Calculated properties

Compound	Space group	System	Theory	Total spin magnetic moment of the cell [μB]	Largest local magnetic moment (spin contribution) [μB]
CaWO<sub>4</sub>	I4<sub>1</sub>/a, no. 88	Sc replacing Ca, 1 in 8	DFT-PBEsol	1	0.162